Simulation summary

r²SCAN gives Mo$_{2}$PtRh intermetallic [Cmmm] a ρ of 13.73 g/cm3, a ⟨d$_{NN}$⟩ of 2.712 angstrom, a lattice parameter along the a axis of 5.425 angstrom, a b-axis length of 8.052 angstrom, a lattice constant c of 2.713 angstrom and a mean distance d$_{avg}$ of the 12 nearest atoms from the Pt site of 2.758 angstrom. r2SCAN+rVV10 predicts that Ge5Se6 [C2/m] has a density of states within about 0.4 eV of the Fermi energy of 0.404 states/eV per atom. SevenNet-l3i5 (machine-learned potential) gives MgBeCu2F8 [P-1] a volume of 10.6 Å³ per atom. r2SCAN0 predicts that Cd2Sn3O8 [C2/m] (at 1.5 GPa) has a theoretical bandgap energy of 4.25 eV.